First-principles data

AgLi3Ge2O6 [P21] / SevenNet-0 (machine-learned potential) (remark: doubtful: the cell and its end members may not have kept one structure) / energy of mixing from Ag2GeO3 and Li2GeO3 in the P212121 structure 5.580 meV/atom